DFT results

Crystal	Symmetry	System	Functional	Remark	Result
bare monoclinic ZrO2(001)	-	ordered monolayer of the carboxylic acid C7H6O2 (R-COOH → RCOO* + H*, R = phenyl, H* on a surface anion)	r2SCAN+rVV10 on rev-vdW-DF2 geometries	this kind of calculation missed its lab check; at one density or more, includes a rearrangement of the surface	preferred areal density based on per-molecule energy (2.48 versus 3.73) 2.48 molecules/nm²
MoH2Cp2 adsorbed on Si-terminated tetragonal MoSi2(112) precovered with 6.1 Cl per nm²	-	A = 1.65 nm²	r2SCAN+rVV10//rev-vdW-DF2	the same calculation in rev-vdW-DF2 missed its lab check on clean surfaces; the surface itself rearranges; includes a transfer of charge that depends on the cell, and is probably overstated; an adsorbed state may be short-lived; the search may have missed a lower arrangement of the layer; may include a further rebuilding of the surface; it binds differently on the clean surface	adsorption energy difference from the bare surface (positive if weaker) 0.43 eV
(100)-(2×1) Si0.5Ge0.5 with one Cl on each dimer atom	-	etch step Cl(g) → Cl (on the site's own Si), with the surface's Ge-Si parted (the first reaction of Cl• near the Si-Si back bond of (*Ge)(*Si)SiCl2; once the site has reacted with 1 Cl2), cell area 1.22 nm²	RPBE//r2SCAN+rVV10	r2SCAN+rVV10 missed its lab check on barriers; another bond may react more easily; includes the strain of a crowded layer; its electronic state is in doubt; one random arrangement of the alloy; semilocal DFT tends to lower or remove radicals' barriers; the etchant has already bound at the start; the saddle may be that of another motion	activation energy referenced to the starting configuration of the path 0.16 eV
missing oxygen atom in amorphous In-Ga-Mg oxide with In, Ga and Mg in the atomic ratio 1:1:1	-	site mean	DD-PBE0 + transition-state theory with r2SCAN prefactors	a learned potential made the glass; not checked against measurements; in r2SCAN it would probably ionise first at most sites; a larger cell would probably lower r2SCAN's barrier at most sites	log10 of the vacancy hop rate (s⁻¹), lowest-barrier hop, charge state 0, 100 °C -10.9; log10 of the vacancy hop rate (s⁻¹), lowest-barrier hop, charge state 0, 250 °C -3.8; log10 of the vacancy hop rate (s⁻¹), lowest-barrier hop, charge state 0, 400 °C 0.1
wet-etch step in which aqueous OH⁻ breaks the Si-O bond of the SiO2 cluster model Si(OH)3-OSiH3	-	6 added explicit waters, c(etchant) = 1 mol/L, along the associative path	PBE0-D3(BJ)/SMD//B3LYP-D4	this method missed its lab check	relative Gibbs energy of the pre-reactive complex (25 °C, separated reactants as zero) -20.7 kJ mol⁻¹; ΔG‡(TS1) vs. separated reactants (Si–O formation + H transfer, 25 °C) 39.4 kJ mol⁻¹; G(adduct intermediate) − G(separated reactants) at 25 °C 8.5 kJ mol⁻¹; Gibbs energy at 25 °C of the second transition state, where the silicon–oxygen bond breaks, referenced to infinitely separated reactants 31.3 kJ mol⁻¹; Gibbs energy ΔG of the post-reactive complex relative to the reactants at infinite separation (25 °C) -24.2 kJ mol⁻¹
In-Ga-Zn oxide (amorphous, 1:2:1 metal atomic ratio)	-	Ga atom (with a share of the trapped electrons; neighbours O at 1.91, 1.92 and 1.93 Å; nearest metal Ga at 2.57 Å; 1.44 Å from the defect) at an O vacancy (charge 0; the missing O was bonded to 1 In and 2 Ga; nearest metals Ga at 1.4 Å, Ga at 1.5 Å, In at 3.3 Å, In at 3.4 Å and Ga at 3.5 Å)	r2SCAN ΔSCF	not checked against measurements; a learned potential made the glass; includes a lasting rearrangement of the glass	E_B(Ga 2p) − ⟨E_B(Ga 2p, defect-free film)⟩ -0.20 eV
WC	P-6m2, No. 187	isostructural with WC, tensile axis [2-1-10], superposed isotropic pressure held at 4 GPa, remaining stresses relaxed, stress and strain with respect to the hydrostatically compressed crystal	DFT (r2SCAN)	-	true stress at 1% elongation 6.32 GPa; true stress at 2.5% elongation 15.2 GPa; true stress at 5% elongation 27.9 GPa; true stress at 7.5% elongation 39.0 GPa; true stress at 10% elongation 48.4 GPa; true stress at 12.5% elongation 55.5 GPa
non-crystalline Al2O3 carrying 7.2 OH per nm² of surface	-	surface O atom (bonded to H and Al, and to Mg of the adsorbate; 0.2 Å below the adsorbate-free surface's top heavy atom) beside adsorbed MgCp2 (with a ligand detached from its metal), coverage 0.90 × 10¹⁴ cm⁻²	r2SCAN on r2SCAN+rVV10 geometries	one small patch, and a learned potential made the glass; the surface is metastable, as it has a lower form; partly dissociated, with a bond stretched by over 18%; a bond of the surface opens	O Bader charge (ground state) -1.49 e; O Bader charge (core-hole state, incl. hole charge) -0.90 e
ZnTe	F-43m	vacancy on Te's site, charge +2, no free-carrier scattering, 1e20 defects/cm³	PBEsol (partly with r2SCAN force constants) + T-matrix and Boltzmann transport	the same calculation in r2SCAN missed its lab check on dopants that give free carriers; the defect's scattering is probably a little low; a lower structure may have been missed; this charge state may not be the stable one	phonon thermal conductivity at 200 K 8.38 W/m·K; phonon thermal conductivity at 400 K 5.48 W/m·K; phonon thermal conductivity at 600 K 4.11 W/m·K
GaP	-	complex formed by nitrogen incorporated on the phosphorus sublattice and a hydrogen interstitial defect, charge 0, C3v symmetry, local vibrational mode: the highest of 4, mainly a stretch of N-H	DFT (r2SCAN)	-	H→D isotope shift of the defect's harmonic vibrational frequency -765.2 cm-1; H/D wavenumber ratio in the harmonic approximation on deuteration of the defect 1.369; harmonic ¹⁴N → ¹⁵N isotope shift for the defect N atom -6.2 cm-1
α-Ga2O3 (R-3c) doped with In on 3.12% of the Ga sites (1.3×10²¹ cm⁻³)	-	without spin-orbit coupling, periodic arrangement of neutral dopant atoms, undoped bulk r2SCAN cell dimensions	HSE06 on r2SCAN geometries	not checked against measurements	number of free charge carriers in the host bands per impurity atom 0.00; calculated band gap E_g of the undoped host 4.616 eV; calculated HOMO–LUMO gap of the doped supercell over the sampled k-points 4.601 eV
zircon-type HfSiO4	-	copper incorporated on the hafnium sublattice, charge -2, spin 1/2, about C2v symmetry, nucleus: O with 1 Si at 1.63 Å and 2 Hf at 2.10 to 2.31 Å, 4.52 Å from the atom with the most spin, mean of 2 alike	r2SCAN on HSE06 geometries	in a test radical the isotropic part was over 25% off the all-electron value	isotropic hyperfine parameter a for ¹⁷O -2.49 MHz; anisotropic ¹⁷O hyperfine coupling constant b (A∥ = a + 2b) -0.97 MHz
sandwich of non-crystalline Ta2O5 between TiN(001) slabs (oxygen content raised by 5.2 atoms per nm²)	-	Ti atom (bonded to 6 N at 1.77 to 2.42 Å; bonded to the added N; 0.3 Å outside the electrode's outer plane) at N on O's site (2.0 Å into the amorphous Ta2O5 from the electrode's outer plane) in a stack	PBEsol ΔSCF on r2SCAN geometries	atoms' shifts narrowly missed their lab check; one small model of the interface	Ti 2p3/2 BE (vs. E_F, calibrated to one measured line) 455.82 eV; Ti 2p CLS vs. the average BE in the defect-free electrode interior 0.32 eV; ΔE_init(Ti 2p) relative to the mean binding energy inside the electrode of the defect-free cell -0.25 eV; final-state contribution to the Ti 2p core-level shift relative to the mean line inside the electrode without the defect 0.57 eV
ZnO	-	iridium incorporated on the zinc sublattice, spin-polarized, total moment 1 μB at charge state +2 and 2 μB at charge state +1	HISS + one-dimensional multiphonon theory with HSE06 coupling	the carrier changes its orbital on the way; such values missed their lab check badly, and real capture can be far faster	electron capture cross section by direct multiphonon emission at room temperature for the defect in charge state +2 4.1e-14 cm²
loss of one O atom from adsorbed HCHO to the Ru(0001) surface, leaving CH2* and O*, at a chlorine precoverage of 5.9 atoms per nm²	-	A = 1.02 nm²	harmonic transition-state theory on optB88-vdW//rev-vdW-DF2	the same calculation in rev-vdW-DF2 missed its lab check on clean surfaces' barriers; any barrier to entering the layer is left out	log₁₀ of the reaction probability per gas-surface collision at 300 °C, without blocking by the layer -5.1
monoclinic HfO2	P21/c	Si on Hf's site next to W on Hf's site, charge +2, atom: W with 7 O at 1.87 to 2.22 Å, part of the defect	PBEsol ΔSCF on r2SCAN geometries	such values missed their lab check, which had only other elements	W 4f BE shift referenced to the tungsten-on-hafnium defect with charge +2 -0.33 eV
NiAl	Pm-3m, No. 221	He bound to the Al vacancy, 7 Al and 7 Ni neighbouring He, after migration of one Ni from its own sublattice to that of Al	r2SCAN+rVV10 on rescaled r2SCAN geometries	not checked against measurements; the lone vacancy reconstructs, with one Ni atom moved from its own site to a site of Al	vacancy trapping energy of interstitial helium neglecting zero-point energy (positive when trapping is favorable) 3.08 eV; E_b(He–vacancy) for interstitial He (positive = bound, incl. r²SCAN ZPE) 3.08 eV
hydrogenated amorphous carbon (a-C:H) with 36% H (modelled as C96H54)	-	reaction C=C + HBr → C(Br)-CH of one molecule with one C=C bond, at one 1.32 Å bond picked as typical, with the attacked C bonded to 3 C, and the double bond's other C to 3 C at angles of 116° and 126° to the bond	r2SCAN+rVV10	this method missed its lab check on reaction energies; the glass is a bond-switching model	reaction Gibbs energy at 25 °C and 1 bar partial pressure of each gas 2.50 eV; reaction Gibbs energy at 400 °C and 1 bar partial pressure of each gas 3.13 eV; reaction Gibbs energy at 900 °C and 1 bar partial pressure of each gas 3.96 eV
CH3 adsorbed on Si-terminated PtSi(011) (axes b < a < c) carrying 15.8 preadsorbed Si per nm²	-	A = 1.58 nm²	optB88-vdW//rev-vdW-DF2	the same calculation in rev-vdW-DF2 missed its lab check on clean surfaces; the surface itself rearranges; the layer rearranges into a lower form than its reference; the search may have missed a lower arrangement of the layer	E_ad (negative = bound) -3.07 eV; adsorption energy difference from the bare surface (positive if weaker) -0.08 eV
amorphous In-Ga-Zn oxide (In:Ga:Zn = 1:3:6)	-	Ga atom (bonded to 4 O at 1.80 to 1.89 Å), defect-free, quenched sample 7	LAK on r2SCAN geometries	such values missed their lab check; a learned potential made the glass	⁷¹Ga quadrupolar coupling constant C_Q 18.2 MHz
amorphous In-Ga-Zn oxide (In:Ga:Zn = 1:1:4)	-	O atom (bonded to 1 Ga and 2 Zn; 3.04 Å from the defect) at an O vacancy (charge +2; the missing O was bonded to 1 In and 2 Zn; nearest metals Zn at 1.9 Å, Zn at 2.2 Å, Zn at 2.6 Å, In at 3.0 Å and In at 3.4 Å)	HSE06 on r2SCAN geometries	such values missed their lab check; a learned potential made the glass	electric quadrupole coupling constant C_Q of the O-17 nucleus 4.82 MHz
In-Ga-Zn oxide (amorphous, 5:1:3 metal atomic ratio)	-	Zn atom (neighbours O at 1.87, 1.87 and 1.98 Å; nearest metal In at 3.12 Å; 2.34 Å from the defect) at an O vacancy (charge +2; the missing O was bonded to 1 In and 3 Zn; nearest metals Zn at 2.2 Å, In at 2.2 Å, Zn at 2.3 Å, Zn at 2.3 Å and In at 2.8 Å)	LAK ΔSCF on r2SCAN geometries	not checked against measurements; a learned potential made the glass; without the cell's charged background, about 0.2 eV higher per unit of positive charge	E_B(Zn 2p) − ⟨E_B(Zn 2p, defect-free film)⟩ 0.67 eV
In-Ga-Zn oxide (amorphous, 3:1:1 metal atomic ratio)	-	In atom (bonded to 5 O and 1 H; to 6 O without the defect; 1.92 Å from the defect) at an O vacancy holding one H (charge -1; as H on metal; the missing O was bonded to 2 In and 2 Zn; nearest metals Zn at 1.9 Å, In at 2.2 Å, In at 2.3 Å, Zn at 2.3 Å and Zn at 3.0 Å)	HSE06 on r2SCAN geometries	such values missed their lab check, which had only other elements; a learned potential made the glass; it may ionize in a larger cell; metals trap two of the electrons, and in HSE06 such forms are almost never as stable as charge +1; the sign means little, as η is near 1	¹¹⁵In C_Q 144 MHz
initially bare (110)-oriented InP after a surface uptake of 8.2 × 10¹⁴ HCl/cm²	-	cell area 1.47 nm²	r2SCAN+rVV10	a rebuilt layer, which a real surface needn't reach; from a provisional projection	mean In–P back-bond ICOHP on the unmodified surface (bonds that stay intact, surface In later lifted and bonded to 3 added Cl) -5.06 eV; ICOHP on the modified surface averaged over the intact backbonds to P neighbors of a raised surface In bearing 3 added Cl -5.18 eV